Calculated properties

V_O–F complex near the a-Al<sub>2</sub>O<sub>3</sub>/a-SiO<sub>2</sub> interface, z = 1.2 Å into amorphous Al<sub>2</sub>O<sub>3</sub>, with z = 0 at interface 1; HISS (remark: one site in one model; shallow levels aren't counted); only stable charge state within the gap of amorphous Al<sub>2</sub>O<sub>3</sub>: 1 e